Computed values

| crystal | symmetry | case | theory | remark | top optical phonon [cm⁻¹] |
|---|---|---|---|---|---|
| CdZn5SeTe5 | P3m1 | - | SevenNet-l3i5 (machine-learned potential) | without LO-TO splitting | 187 |
| Mn5Co4Pt | P4/mmm | - | PET-OMat-S (machine-learned potential) | without LO-TO splitting | 302 |
| SrAl2ZrO6 | P4/mmm | - | MACE-MPA-0+D3(BJ) (machine-learned potential) | without LO-TO splitting | 844 |
| CuPt-ordered GaAlAs2 | R3m | -3% uniaxial strain along [1-100] | PBE | without LO-TO splitting | 356 |